Calculated properties

| formula | symmetry | system | functional | remark | result |
|---|---|---|---|---|---|
| self-trapped-hole peroxide state (q = +2) in amorphous InGaZnO<sub>4</sub> quenched at 270 K/ps | - | on atoms at most a few Å from an O site at the VB maximum, starting bond distances to Ga/Zn/In = 1.82/1.86/2.24 Å | HSE | a learned potential made the glass; not checked against measurements, and a related check on crystals missed; one site in one model | (2+/0) transition level below the conduction band 1.90 eV; (2+/0) transition level above the valence band 0.70 eV |
| H–O bond cleavage in adsorbed OH on Ni(111), leaving H* and O* | - | - | r2SCAN+rVV10//rev-vdW-DF2 | not checked against measurements | Δ<sub>r</sub>E for separately adsorbed species -0.03 eV |
| the aqueous conversion of [AlF3(OH)(H2O)]⁻ (trigonal bipyramidal, singlet) to [AlF3(OH)]⁻ (tetrahedral, singlet) | - | balanced by liquid water | ωB97M-V/SMD//B3LYP-D4 with 12 explicit outer waters and a learned potential's vibrations | not checked against measurements; unsure by about 10 kJ/mol | ΔG° at 25 °C 10.0 kJ mol⁻¹ |
| β-Ga<sub>2</sub>O<sub>3</sub> | C2/m | chromium substitutional on gallium, 6-fold O-coordinated Ga site, mean distance 2.00 Å, total magnetic moment 2 μB for q = +1 and 3 μB for q = 0 | HISS | the host also self-traps holes; such barriers missed their lab check, and real ones can be far lower | ΔE<sub>b</sub> for hole capture, q = 0 (classical, from potential energy curves along the configuration coordinate) 0.03 eV; Marcus hole-capture barrier, q = 0 0.02 eV |
| diamond cubic Si | Fd-3m | nitrogen substitutional, charge state +1 | r²SCAN | - | nearest-neighbor N–Si distance (4 Si atoms) 2.03 angstrom; k<sub>stretch</sub>(N–Si) for the 4 nearest Si atoms 1.6 eV/Å² |
| amorphous In-Ga-O with In:Ga = 1:2 | - | O atom (bonded to 1 In and 3 Ga; 3.07 Å from the defect) at interstitial H (charge +1; as a hydroxyl; nearest metals Ga at 2.4 Å, Ga at 2.4 Å, Ga at 2.7 Å, Ga at 2.8 Å and Ga at 3.0 Å) | HSE06 on r2SCAN geometries | such values missed their lab check; a learned potential made the glass; includes a lasting rearrangement of the glass | ¹⁷O quadrupole coupling constant (C_Q) 3.82 MHz |
| gas-phase ion-pair formation e⁻ + AlEtCl → AlEt⁺ + Cl⁻ + e⁻ | - | - | r2SCAN-D4//ωB97X-D3(BJ) | not checked against measurements | 0 K thermochemical limit for the reaction 7.69 eV |
| In at the Σ3 (112)[1-10] symmetric tilt grain boundary of bcc Mo | - | area per solute atom of 0.73 nm² | r²SCAN | this method missed its lab check | lowest segregation energy, referenced to a substitutional site in bulk Mo (negative values favour segregation) -0.23 eV |
| NiAl (CsCl-type) Σ9[1-10](221) STGB with P on Al sites | - | solute concentration per unit boundary area: 1.35 nm⁻² | LAK + Landauer transport | the same calculation in r2SCAN missed its lab check on pure metals' clean boundaries; a lower structure may exist; may not be converged | RA_doped − RA_clean -0.070 fΩ m²; specific resistance 1.11 fΩ m²; average electron reflection coefficient 53.9 %; G/A (Landauer) 0.4878 ×10¹⁵ S/m² |
| a-InGaZnO (In:Ga:Zn = 1:4:1) | - | O atom (bonded to 1 In and 2 Ga; 3.04 Å from the defect) at an O vacancy (charge +2; the missing O was bonded to 1 In and 2 Ga; nearest metals Ga at 2.6 Å, In at 2.7 Å, Ga at 3.1 Å, Ga at 3.3 Å and Zn at 3.4 Å) | LAK on r2SCAN geometries | such values missed their lab check; a learned potential made the glass; includes a lasting rearrangement of the glass | ¹⁷O quadrupole coupling constant (C_Q) 3.12 MHz |
| SiO<sub>2</sub> on 4H-SiC(0001) and (000-1) | - | C vacancy with 3 N in place of 3 Si beside it (charge -3; 3.8 Å into the 4H-SiC from the interface at the Si face (0001) of 4H-SiC; nearest its centre are N at 0.9 Å, C at 2.0 Å and Si at 2.0 Å) in a stack | PBEsol on HSE06 geometries | atoms' shifts narrowly missed their lab check; one small model of the interface; includes a wider rearrangement of the stack; atoms move off their sites | initial-state Si 2p binding energy shift due to the defect, for a single atom 4.3 Å from the defect centre -0.69 eV; initial-state C 1s binding energy shift due to the defect, for a single atom 4.7 Å from the defect centre -1.06 eV; initial-state Si 2p binding energy shift due to the defect, for a single atom 4.9 Å from the defect centre -0.98 eV; initial-state Si 2p binding energy shift due to the defect, for a single atom 5.0 Å from the defect centre -1.12 eV; initial-state C 1s binding energy shift due to the defect, for a single atom 5.0 Å from the defect centre -0.73 eV; initial-state Si 2p binding energy shift due to the defect, for a single atom 5.1 Å from the defect centre -0.86 eV |
| Si dangling bond (backed by two N and one O) near the interface of SiO2 on Si3N4 | - | 0.7 Å into the amorphous Si3N4 from interface 2, Fermi level at the VBM of amorphous Si3N4, against H2 molecules | r²SCAN | one site in one model; its depth differs with its charge; not checked against measurements | defect formation energy with the hydrogen-passivated site as the starting structure, charge +1 0.48 eV |
| sulfur substituting for aluminum at the Σ5 (310)[001] symmetric tilt grain boundary in θ-CuAl<sub>2</sub> | - | solute on the Al site 1.3 Å away from the interface plane, boundary area of 0.91 nm² per solute atom | r²SCAN | not checked against measurements; the solute relaxes over 1 Å off that site | E<sub>seg</sub> relative to a substitutional site in bulk CuAl<sub>2</sub> (negative if bound) -0.06 eV |
| H-covered Si(001)-2×1 | - | reaction SiCl2(g) + H* → SiHCl2* (insertion in a surface bond) at a surface Ge atom next to Ge, in-plane supercell area 2.36 nm² | HSE06-D3(BJ)//r2SCAN+rVV10 | not checked against measurements | precursor-state adsorption energy before reaction (negative = bound) -0.77 eV; reaction energy from separated reactants to product -2.31 eV |
| wurtzite AlN with La on 16.7% of the cation sites | - | (0001) film at -2% biaxial strain, one quasi-random Al40La8N48 cell | r2SCAN+rVV10 | not checked against measurements | unit-cell dimension a 3.180 angstrom; lattice constant c 5.262 angstrom |
| tetragonal Ni<sub>12</sub>P<sub>5</sub> | - | structure optimized with r2SCAN | r²SCAN | - | ρ₀λ product along a (constant mean free path approximation) 18.7 ×10⁻¹⁶ Ω m²; product of bulk resistivity and electron mean free path for current along c, with constant mean free path 11.2 ×10⁻¹⁶ Ω m²; ρ<sub>0λ</sub> from the directionally averaged conductivity in the constant-mean-free-path approximation 15.3 ×10⁻¹⁶ Ω m² |
| amorphous indium gallium zinc oxide with In:Ga:Zn = 1:1:2 | - | - | DD-RSH-CAM (Thomas-Fermi range) | a learned potential made the glass; this method's gaps are too wide, to judge by measurements; larger cells give narrower gaps | theoretical E<sub>g</sub> (incl. band tails) 4.29 eV |
| zincblende GaAs | F-43m | nitrogen substitutional on arsenic, charge 0, atom: Ga with 1 N at 2.07 Å and 3 As at 2.50 to 2.51 Å, 2.1 Å from the defect | r2SCAN ΔSCF | such values missed their lab check, which had only other elements; one k-point can split like atoms by about 0.3 eV | Ga 2p XPS chemical shift relative to the defect-free host 0.29 eV; initial-state contribution to the Ga 2p core-level shift relative to the perfect crystal 0.16 eV; final-state contribution to the Ga 2p core-level shift relative to the perfect crystal 0.13 eV |
| amorphous Ga-Zn-O with Ga:Zn = 1:5 | - | O atom (bonded to 1 Ga and 3 Zn; 2.84 Å from the defect) at an O vacancy (charge 0; the missing O was bonded to 1 Ga and 3 Zn; nearest metals Zn at 1.3 Å, Zn at 1.6 Å, Zn at 1.8 Å, Ga at 2.3 Å and Zn at 3.3 Å) | LAK on r2SCAN geometries | such values missed their lab check; a learned potential made the glass; the sign means little, as η is near 1 | ¹⁷O quadrupole coupling constant (C_Q) -3.22 MHz |
| SiH3(NMe2) adsorbed on hydroxylated bixbyite In2O3(111), with 3.4 bridging OH per nm² | - | coverage 0.56 per nm², reacted: split into SiC2H8N (on O) and H (on O), 1 Si-H bond opened | r2SCAN+rVV10 | not checked against measurements; electrons probably enter the slab's conduction band, so it's sensitive to the cell and method; other products may be lower | reactive adsorption energy relative to the gas-phase molecule (negative = exothermic) -1.51 eV |
| perovskite-phase SrTiO<sub>3</sub> with Ca occupying 4 of the Sr sites in 8 formula units | - | single SQS, (110) film under +2% biaxial strain, space group P1, pseudocubic axes a ≤ b | LDA | the same calculation in PBEsol on the r2SCAN+rVV10 structure missed its lab check; for one orientation of the dopants | clamped-ion permittivity ε<sub>∞</sub>,a 6.08; ε^∞_bb 5.66; ε<sub>∞</sub> (E ∥ c) 6.02 |
| ScSi | Cmcm | randomly placed Si vacancies, 6.2 per 100 lattice sites, or 12% of the Si sites, atoms at rest, averaged over directions | r2SCAN + Kubo-Greenwood on PBEsol geometries | not checked against measurements; run without spin, though such a defect may be magnetic | residual (zero-temperature) resistivity 124 μΩ cm; specific residual resistivity of the defects ρ<sub>0</sub>/c 20 μΩ cm per % of sites |
| silicon dangling bond with two silicon back bonds and one oxygen back bond near the interface of aluminum-doped HfO<sub>2</sub> on SiO<sub>2</sub>/Si(001) | - | 0.5 Å into the Si from interface 1, the upper (001) face of Si against SiO2, total charge 0, reaction: Si• + H2 → Si-H + H | LC-ωPBE + transition-state theory with a kT/h prefactor | one path at one site in one model; the same calculation in HSE06 missed its lab check | base-10 logarithm of the zero-point-corrected forward rate in s⁻¹ at 125 °C 3.5; base-10 logarithm of the zero-point-corrected forward rate in s⁻¹ at 400 °C 7.6 |
| a-InGaZnO (In:Ga:Zn = 3:1:1) | - | Zn atom (neighbours O at 1.95, 1.99 and 2.03 Å; H at 1.63 Å; nearest metal Zn at 2.79 Å; 1.63 Å from the defect) at interstitial H (charge -1; as H on metal; nearest metals Zn at 1.6 Å, Zn at 1.7 Å, In at 2.6 Å, In at 2.7 Å and In at 3.5 Å) | HSE06 ΔSCF on r2SCAN geometries | not checked against measurements; a learned potential made the glass; usually not the lowest form at this charge; includes a lasting rearrangement of the glass; without the cell's charged background, about 0.2 eV higher per unit of positive charge | XPS chemical shift ΔE<sub>b</sub> of the Zn 2p level relative to its mean in the defect-free film -0.21 eV |